DFT results

vitreous ZrO2, one triplet O2 molecule, most stable site in a single supercell, center 2.18 Å from the nearest unperturbed host atom, shortest guest–host distance d(O–O) = 2.39 Å, static / r2SCAN+rVV10 (remark: a learned potential made the glass; the search can miss sites where the gas takes an electron or reacts) / net Bader charge on the molecule: -0.20 e / molecular spin population as a fraction of that of the isolated molecule: 0.90 / intramolecular bond distance: 1.241 Å / maximum atomic displacement of the glass: 0.31 Å / E_strain (glass): 0.28 eV
α-cristobalite SiO2(101) with 4.9 single silanols per nm², band of the Hf-O stretch of OH bonded to Hf (the highest in wavenumber of 3 such; one mode per cell) at the reacting site after the step O-HfCl(OH)2* + H2O → O-Hf(OH)3* + HCl (earlier: HfCl4 binds at O-H and loses Cl as HCl, then H2O replaces the grafted group's Cl with OH, releasing HCl (twice)), 1.6 nm² cell / r2SCAN+rVV10 (remark: the product may have lower forms) / average length of the stretching bonds: 1.919 Å / longitudinal Cartesian force constant between the bonded atoms: 24.9 eV/Å²
C vacancy with added 2 H near the interface of SiO2 on the polar faces of 4H-SiC, 3.8 Å into the 4H-SiC from its (0001) silicon-face interface with SiO2 (interface 1) / HSE06 (remark: one site in one model; not checked against measurements) / ΔE_rxn of passivation by atom exchange with molecular H2 (< 0 if exothermic, mid-gap Fermi level in 4H-SiC): -0.37 eV
rutile titania, Tc(Ti) center, charge +1, spin 1, about C2 symmetry, nucleus: O with 2 Ti at 1.95 to 1.96 Å and 1 Tc at 1.99 Å, 1.99 Å from the atom with the most spin, mean of 2 alike / r2SCAN on HSE06 geometries / atomic spin population (Voronoi partitioning): 0.092 electrons